First-principles data

| Compound | Space group | Functional | Theoretical least direct gap [eV] |
|---|---|---|---|
| MgFe(SeO4)2 | I-4m2 | HSE06 | 2.61 |